Within G0W0@r²SCAN, Y4RuIn3 (Im-3m) (start: r²SCAN) is found to have a G0W0 electron lifetime at 2 eV of 7.2 fs, a G0W0 electron inelastic mean free path at 2 eV of 2.4 nm, a τh at 2 eV (G₀W₀) of 3.8 fs, a G0W0 hole inelastic mean free path at 2 eV of 1.0 nm and a G0W0 electron inelastic mean free path at 5 eV of 0.5 nm.
Within r²SCAN+rVV10, a (10-17)-oriented surface of H6 La1 Pd3 (R3) is found to have a surface energy γ of 0.89 J/m2.
A (100)-oriented surface of Sn1 Tl3 Zr12 (Im-3m) was studied in DFT (r2SCAN), where its surface energy γ equals 1.63 J/m2.
Al1 Cu2 Ga1 O4 (P-3m1) was studied in DFT (r2SCAN), where its theoretical lowest direct bandgap equals 2.62 eV.